When Y2FeSi in Amm2, no. 38 is calculated with r2SCAN meta-GGA, the volume is 22 Å³ per atom.
When Y2SbSe in Pmmn is calculated with r2SCAN+rVV10, the mean interband ε2 from 800 to 2500 nm is 3.3.
When LaZrCu in Cmcm is calculated with r2SCAN meta-GGA, the resistivity times mean free path along worst axis is 38.8 ×10⁻¹⁶ Ω m².
When YRu2AlC in Cmcm, no. 63 is calculated with r2SCAN meta-GGA, the mean Bader charge (Y) is 1.84 e, the mean Bader charge (Ru) is -1.19 e, the mean Bader charge (Al) is 1.69 e and the mean Bader charge (C) is -1.16 e.
When Sr3Mg2In9 in Immm, no. 71 is calculated with r2SCAN meta-GGA, the mean Bader charge (Sr) is 1.34 e, the mean Bader charge (Mg) is 1.36 e and the mean Bader charge (In) is -0.75 e.
We ran HSE06 hybrid DFT on KTl2Co2F7 in C2 and found that its theoretical band gap is 4.2 eV.
When Y6PtP2Se3 in C2/m, no. 12 is calculated with r2SCAN meta-GGA, the electrons per atom (filled shells, Y 4d) is 2.0, the electrons per atom (filled shells, Pt 5d) is 9.0, the band centre from the Fermi level (filled shells, Pt 5d) is -3.71 eV, the electrons per atom (filled shells, P 3p) is 4.0, the band centre from the Fermi level (filled shells, P 3p) is -3.20 eV and the electrons per atom (filled shells, Se 4p) is 4.7.
We ran r2SCAN meta-GGA on LaFe3Ge2 in P6_3/mmc, no. 194 and found that its site moments (La) is -0.11 μB and its site moments (Ge) is -0.06 μB.
When Mg3CoAl3Si2 in P-62m, no. 189 is calculated with r2SCAN meta-GGA, the energy of formation is -0.1 eV per atom.
We ran r2SCAN+rVV10 on RbCdAuS2 in Pcca, no. 54 and found that its theoretical least direct gap is 2.73 eV and its theoretical band gap with spin-orbit coupling is 2.29 eV. Experiment gives RbCdAuS2 (orthorhombic) a band gap of 2.81 eV.
When Rb6O2BrCl in Cmmm, no. 65 is calculated with r2SCAN+rVV10, the energy above hull is 30 meV/atom, the cohesive energy is 2.86 eV/atom and the density is 3.54 g/cm³.
We ran r2SCAN + SOC on RbBi in P2_1/c, no. 14 and found that its valence spin splitting is 0.00 meV, its valence spin splitting coefficient α is 0.00 eV Å, its conduction spin splitting is 0.00 meV and its conduction spin splitting coefficient α is 0.00 eV Å.
When AgNO3 in Pbca is calculated with r2SCAN shifted to the HSE06 gap, the refractive index at 589 nm (along a) is 1.84, the refractive index at 589 nm (along b) is 1.79 and the refractive index at 589 nm (along c) is 1.94. Measurements on it find a refractive index of 1.729 (at 589 nm).
We ran r2SCAN+rVV10 on Y6BiTe5 in C2/m, no. 12 and found that its states at Fermi level with spin-orbit coupling is 0.51 per eV per atom.
When La4MgAl2 in R-3m, no. 166 is calculated with r2SCAN meta-GGA, the permittivity at 633 nm (ε1) is -0.52 and the permittivity at 633 nm (ε2) is 20.
We ran r2SCAN+rVV10 on YAlSe3 in Pm, no. 6 and found that its energy of formation is -1.5 eV per atom.
We ran r2SCAN meta-GGA on ullmannite-type PdSbS in P2_13, no. 198 (remark: metallic, and in good metals electrons carry most of the heat) and found that its electronic thermal conductivity by Wiedemann Franz at 300 K is 16 W/(m K), its bulk over shear modulus is 2.59, its longitudinal sound speed is 4.49 km/s, its transverse sound speed is 2.27 km/s, its mean sound speed is 2.54 km/s, its Debye temperature is 277 K and its minimum lattice thermal conductivity is 0.68 W/(m K).
We ran r2SCAN+rVV10 on C15H13NO in Cc and found that its gap slope with pressure is -106 meV/GPa, its theoretical gap slope with log volume is 1.26 eV, its theoretical least direct gap slope with log volume is 0.64 eV and its hydrostatic bulk modulus is 11.9 GPa.
When Ca3SmSb3 in Cc, no. 9 is calculated with r2SCAN+rVV10, the mean electron mass is 1.30 electron masses.
When Rb2Te5 in C2/m, no. 12 is calculated with HSE06 hybrid DFT, the theoretical least direct gap is 1.09 eV, the theoretical band gap with spin-orbit coupling is 0.75 eV and the theoretical least direct gap with spin-orbit coupling is 1.04 eV.
When Y2MnCuC in P4/mmm, no. 123 is calculated with r2SCAN meta-GGA, the plasma frequency is 2.95 eV, the rms Fermi velocity is 4.11 ×10⁵ m/s, the resistivity times mean free path is 24.1 ×10⁻¹⁶ Ω m², the lowest plasma frequency is 2.85 eV, the highest plasma frequency is 3.15 eV and the resistivity times mean free path along best axis is 22.2 ×10⁻¹⁶ Ω m².
When Sr2Ni4BiSb3 in P-4m2, no. 115 is calculated with r2SCAN meta-GGA, the states at the Fermi level is 0.55 per eV per atom.
When BaIr2GaSi in P4/nmm is calculated with r2SCAN meta-GGA, the unscreened plasma energy of free electrons is 3.70 eV, the least unscreened plasma energy over polarisations is 3.45 eV, the lowest plasmon is 12.81 eV, the sunlight absorbed by an opaque piece is 45 %, the daylight through a 10 nm film is 26 % and the width of hyperbolic range is 0.00 eV.
We ran r2SCAN+rVV10 shifted to the HSE06 gap on Cs3RbRh2O6 in C2/m and found that its refractive index at long wavelengths is 1.88, its electronic permittivity is 3.54, its refractive index at 589 nm is 2.09, its birefringence at long wavelengths is 0.342, its birefringence at 589 nm is 1.195 and its onset of direct absorption at 1 per μm is 2.04 eV.
When RuRh2Ga3 in P4/mmm, no. 123 is calculated with r2SCAN meta-GGA, the nearest neighbours (Ru–Ga) is 2.57 Å and the nearest neighbours (Rh–Ga) is 2.59 Å.
We ran HSE06 hybrid DFT on CaCd2F6 in P4_2/mnm, no. 136 and found that its theoretical least direct gap is 6.28 eV and its theoretical band gap with spin-orbit coupling is 5.96 eV.
We ran r2SCAN meta-GGA on LaVO2(IO3)4·H2O in P2_1, no. 4 and found that its quadrupole coupling size (V) is 9.02 MHz and its highest NQR line (V) is 1.83 MHz.
We ran r2SCAN meta-GGA on SrYIn in P4/nmm, no. 129 and found that its mean interband ε2 from 800 to 2500 nm is 19.
When the 193Ir Mössbauer parameters of Hf3Ir2Zn in Cmmm, no. 65 is calculated with r2SCAN meta-GGA, the isomer shift against Ir metal (Ir) is 1.52 mm/s.
When LiSrPu2N4 in Cmcm, no. 63 is calculated with r2SCAN meta-GGA, the field gradient Vzz (Li) is 0.04 ×10²¹ V/m², the field gradient's asymmetry (Li) is 0.86, the quadrupole coupling size (Li) is 0.041 MHz, the highest NQR line (Li) is 0.023 MHz, the field gradient Vzz (Sr) is -2.52 ×10²¹ V/m² and the field gradient's asymmetry (Sr) is 0.23.
When K4Tb3ErSe8 in R-3m, no. 166 is calculated with r2SCAN+rVV10, the electron mass (in the ab plane) is 0.50 m_e and the electron mass (along c) is 0.75 m_e.
When Ba6ZnGa2 in Immm, no. 71 is calculated with r2SCAN meta-GGA, the nearest neighbours (Ga–Ga) is 2.49 Å, the nearest neighbours (Ba–Ga) is 3.42 Å and the nearest neighbours (Ba–Zn) is 3.63 Å.